First-principles data

Li1 O1 Rb1 (100) (space group No. 62), 9.7 Å thick layer
functional: HSE06
electron affinity: 1.06 eV